When Al2Co3Ta [P4/mmm, No. 123] is calculated with DFT (PBEsol) (remark: without LO-TO splitting), the highest phonon wavenumber at q = 0 (without LO–TO splitting) is 382 cm⁻¹.